Calculated properties

According to r²SCAN+rVV10, gallium-doped wurtzite Al0.67Sc0.33N (16.7% of cation sites) ((0001) film, +2% biaxial strain, one Al24Sc16Ga8N48 SQS, lowest-barrier unconstrained switching path found, 48 f.u.) has a V_TS per cation of 23.63 Å^3, a transition-state c/a ratio of 1.471 and a computed band-gap energy (at the transition state) of 2.9 eV. At the r²SCAN molecular dynamics level, one impact of a neutral 25 eV Ar atom on H-terminated Si(100)-(2×1) (one H per dimer atom) (incident along the normal, on a line that passes 1.92 Å from Si 1.2 Å below the top and 0.14 Å from Si 2.5 Å below the top, slab at 0 K) (remark: the slab is thin for this impact; one trajectory, not a mean) shows a final E_k(remaining atoms) at t = 552 fs of 2.88 eV, an increase in potential energy at the end of the 552 fs run of 10.51 eV and a total energy absorbed by the damping that represents the bulk at the final time of 552 fs of 11.35 eV. According to r²SCAN+rVV10, MoO2Cl2 adsorbed on a full inhibitor layer of pyridine (bound by pyridine → pyridine*; 0.9 per nm²) on a-Al2O3 with a surface OH coverage of 7.2 per nm² (in-plane cell area 1.11 nm²) (remark: one patch of a glass that a learned potential made; the slab has a lower form) has a d(Cl_ads–H_surf), shortest of 2.40 Å, a d(O_ads–Al_surf), shortest of 2.35 Å, a d(Mo_ads–O_surf), shortest of 2.11 Å, a vertical position of the precursor's Mo atom relative to the topmost non-hydrogen atom of the unperturbed layer, positive above of -2.6 Å and a Bader net charge of the adsorbate of -0.20 e. At the PBEsol ΔSCF on r²SCAN+rVV10 geometries level, an N atom (in C16H42N4Zr; bonded to 2 C and Zr; one of 2 alike) of reacted Zr(NEt2)4 (turned into C16H42N4Zr (with H2 from the slab, on O)) on α-cristobalite SiO2(101) slab with single (Q3) silanols at a coverage of 4.9 nm⁻² (at a coverage of 0.61/nm²) (remark: its lab check passed, but had no case like this; other products may be lower) shows a N 1s core-level binding energy (CLBE, from the surface's pre-adsorption vacuum level, aligned to one measured peak) of 403.50 eV. At the ωB97M-V/SMD//B3LYP-D4 with no outer waters level, the aqueous conversion of [Cu(C4H4O4)(H2O)5] (octahedral, doublet, ligand bound by 1 carboxyl O) to [Cu(C4H4O4)(H2O)2] (square planar, doublet, ligand bound by 2 carboxyl O) (balanced by liquid water; ligand, in any protonation state: succinate) (remark: not checked against measurements) shows a ΔG°(25 °C) of -1.7 kJ/mol. At the PBE0-D3(BJ)//ωB97X-D3(BJ) level, the bimolecular gas-phase O-transfer step from RhCl(CO)2 + N2O to RhOCl(CO)2 + N2 (remark: the same calculation in ωB97M-V missed its lab check on activation energies; part of the path wasn't followed, so the barrier may be higher) shows a transition-state enthalpy at 298 K (relative to the separated reactants, triplet path) of 184.9 kJ/mol. According to HSE06 hybrid DFT, Mg_Ti in rutile TiO2 [P42/mnm] (remark: the host's gap is unsure) has a (0/2−) charge transition level above the VBM of 0.46 eV and a (0/2−) charge transition level below the CBM of 2.95 eV. At the HSE06 (partly with r²SCAN force constants) + T-matrix and Boltzmann transport level, Na_In in rhombohedral GaInZnO4 [R3m] (ordered structure, -2 charge state, defect concentration 1×10²⁰ cm⁻³, electron-phonon scattering neglected) (remark: the same calculation in r2SCAN missed its lab check on dopants that give free carriers; the defect's scattering is probably a little low; the change in the bonds probably reaches beyond the atoms calculated; the real, disordered material conducts heat much less well) shows a mode-averaged phonon-defect scattering rate at ν = 0.5 THz of 0.037 ns⁻¹, a mode-averaged phonon-defect scattering rate at ν = 1 THz of 0.51 ns⁻¹, a mode-averaged phonon-defect scattering rate at ν = 1.5 THz of 2.2 ns⁻¹, a mode-averaged phonon-defect scattering rate at ν = 2 THz of 5.5 ns⁻¹, a mode-averaged phonon-defect scattering rate at ν = 3 THz of 51 ns⁻¹ and a mode-averaged phonon-defect scattering rate at ν = 4 THz of 57 ns⁻¹. At the r2SCAN meta-GGA level, Hf0.5Zr0.5O2 (polar orthorhombic Pca2₁) doped with Gd on 6.25% of the cation sublattice and charge-balanced by vacancies on 1.56% of O sites (ε = -1% (biaxial), (111) film, Hf15Zr15Gd2O63 SQS supercell, uniform P reversal, spacer and polar layers trading places) (remark: not checked against measurements) shows a polarisation switching barrier of 49.0 meV per formula unit, an E_reversed − E_initial (dopants fixed in place) of 19.7 meV per formula unit and a P_sp (half the switching charge along c) of 48.9 μC/cm2. According to r²SCAN+rVV10, chlorotrimethylsilane adsorbed on a-HfO2 with a surface OH coverage of 6.7 per nm² (in-plane cell area 1.19 nm²) (remark: one patch of a glass that a learned potential made) has a d(Cl_ads–Hf_surf), shortest of 3.07 Å and a Bader net charge of the adsorbate of 0.02 e. According to harmonic transition-state theory on r²SCAN+rVV10//rev-vdW-DF2, the surface step CH3CH* + O* → CH2CH* + OH* on the (10-15) face of ruthenium (remark: the same calculation in rev-vdW-DF2 missed its lab check on barriers) has a log₁₀(k_1/s⁻¹), forward step, per site with θ = 1 for each adsorbed reactant, T = 200 °C of -3.0, a log₁₀(k_1/s⁻¹), forward step, per site with θ = 1 for each adsorbed reactant, T = 300 °C of -0.4, a log₁₀(k_1/s⁻¹), forward step, per site with θ = 1 for each adsorbed reactant, T = 400 °C of 1.5 and a log10 of the reverse reaction rate per site in s⁻¹ at unit coverages and 300 °C of -1.2. At the HSE06 on r²SCAN geometries level, an O atom (bonded to 2 In and 2 Zn at 2.00 to 2.21 Å) in amorphous multicomponent oxide with In, Ga and Zn cations in a mole ratio of 3:1:2 (pristine, quenched model 5) (remark: such values missed their lab check; a learned potential made the glass) shows a NQCC C_Q for ¹⁷O of 2.58 MHz.